Calculated properties

Nb1 Si4 Ti1 (C2/m), (1 0 0) face, 20.4 Å thick by mBEEF -> WF 4.38 eV
Ca3 O5 S1 (Imm2) by HISS -> calculated energy gap 4.23 eV